MoMg3O6 [#148] by r²SCAN => number of 4d electrons per molybdenum atom in filled states 3.3, VBM-referenced center of mass of the occupied Mo 4d partial DOS -4.38 eV, number of 2p electrons per oxygen atom in filled states 5.1, VBM-referenced center of mass of the occupied O 2p partial DOS -2.06 eV
Hg2CsBr4 [#1] by r2SCAN+rVV10 => number of 5p electrons per cesium atom in filled states 6.0, VBM-referenced center of mass of the occupied Cs 5p partial DOS -7.19 eV, number of 5d electrons per mercury atom in filled states 10, VBM-referenced center of mass of the occupied Hg 5d partial DOS -5.69 eV, number of 4p electrons per bromine atom in filled states 5.6, VBM-referenced center of mass of the occupied Br 4p partial DOS -1.57 eV
Sr2OSe [#129] by r2SCAN+rVV10 => number of 2p electrons per oxygen atom in filled states 5.4, VBM-referenced center of mass of the occupied O 2p partial DOS -1.50 eV, number of 4p electrons per selenium atom in filled states 5.4, VBM-referenced center of mass of the occupied Se 4p partial DOS -1.00 eV
Sc4AsPS2 [P2/m] by r²SCAN => number of 3d electrons per scandium atom in filled states 1.9, occupied Sc 3d band center relative to the Fermi level -3.48 eV, number of 4s electrons per arsenic atom in filled states 1.6, occupied As 4s band center relative to the Fermi level -11.65 eV, number of 4p electrons per arsenic atom in filled states 4.1, occupied As 4p band center relative to the Fermi level -3.42 eV
niobium diphosphide (NbP2) [#12] by r²SCAN => number of 4d electrons per niobium atom in filled states 4.3, occupied Nb 4d band center relative to the Fermi level -2.96 eV, number of 3p electrons per phosphorus atom in filled states 3.5, occupied P 3p band center relative to the Fermi level -3.40 eV
anti-ThCr2Si2-type BiHo2O2 by r²SCAN => number of 2p electrons per oxygen atom in filled states 4.8, occupied O 2p band center relative to the Fermi level -4.99 eV
ZnNi5 [#12] by r²SCAN => number of 3d electrons per nickel atom in filled states 8.9, occupied Ni 3d band center relative to the Fermi level -2.14 eV, number of 3d electrons per zinc atom in filled states 10, occupied Zn 3d band center relative to the Fermi level -7.55 eV
Pd9V2Te [#123] by r²SCAN => number of 5p electrons per tellurium atom in filled states 4.0, occupied Te 5p band center relative to the Fermi level -4.89 eV
C3H5N5O6 [#2] by r2SCAN+rVV10 => number of 2p electrons per carbon atom in filled states 2.3, VBM-referenced center of mass of the occupied C 2p partial DOS -5.48 eV, number of 1s electrons per hydrogen atom in filled states 0.5, VBM-referenced center of mass of the occupied H 1s partial DOS -7.40 eV, number of 2p electrons per oxygen atom in filled states 4.4, VBM-referenced center of mass of the occupied O 2p partial DOS -3.56 eV
trifluorophenylboronic acid (C6H4BF3O2) [#14] by r2SCAN+rVV10 => number of 2p electrons per carbon atom in filled states 2.6, VBM-referenced center of mass of the occupied C 2p partial DOS -4.68 eV, number of 1s electrons per hydrogen atom in filled states 0.5, VBM-referenced center of mass of the occupied H 1s partial DOS -6.31 eV, number of 2p electrons per boron atom in filled states 1.3, VBM-referenced center of mass of the occupied B 2p partial DOS -5.00 eV
Sc4SiTe [#15] by r²SCAN => number of 3d electrons per scandium atom in filled states 2.0, occupied Sc 3d band center relative to the Fermi level -1.46 eV, number of 3p electrons per silicon atom in filled states 3.2, occupied Si 3p band center relative to the Fermi level -2.93 eV, number of 5s electrons per tellurium atom in filled states 1.7, occupied Te 5s band center relative to the Fermi level -12.81 eV
YKP2S6 [#2] by r²SCAN => number of 3p electrons per potassium atom in filled states 6.0, VBM-referenced center of mass of the occupied K 3p partial DOS -12.58 eV, number of 4d electrons per yttrium atom in filled states 1.6, number of 3p electrons per phosphorus atom in filled states 2.9, number of 3p electrons per sulfur atom in filled states 4.6, VBM-referenced center of mass of the occupied S 3p partial DOS -2.14 eV
Au3CuPd8 [#1] by r²SCAN => number of 4d electrons per palladium atom in filled states 9.3, occupied Pd 4d band center relative to the Fermi level -2.27 eV, number of 3d electrons per copper atom in filled states 9.8, occupied Cu 3d band center relative to the Fermi level -1.83 eV, number of 5d electrons per gold atom in filled states 9.7, occupied Au 5d band center relative to the Fermi level -4.05 eV
C7H7BrN2O [#2] by r2SCAN+rVV10 => number of 2p electrons per carbon atom in filled states 2.6, VBM-referenced center of mass of the occupied C 2p partial DOS -5.59 eV, number of 1s electrons per hydrogen atom in filled states 0.6, VBM-referenced center of mass of the occupied H 1s partial DOS -6.17 eV, number of 2p electrons per oxygen atom in filled states 4.6, VBM-referenced center of mass of the occupied O 2p partial DOS -3.49 eV
CeLa2Cs3Se6 [#12] by r2SCAN+rVV10 => number of 4f electrons per cerium atom in filled states 1.2, VBM-referenced center of mass of the occupied Ce 4f partial DOS -0.22 eV, number of 4p electrons per selenium atom in filled states 4.8, VBM-referenced center of mass of the occupied Se 4p partial DOS -2.51 eV
Sr3B2N4 [Immm] by r²SCAN => number of 2p electrons per boron atom in filled states 1.5, VBM-referenced center of mass of the occupied B 2p partial DOS -3.42 eV, number of 2p electrons per nitrogen atom in filled states 4.4, VBM-referenced center of mass of the occupied N 2p partial DOS -2.52 eV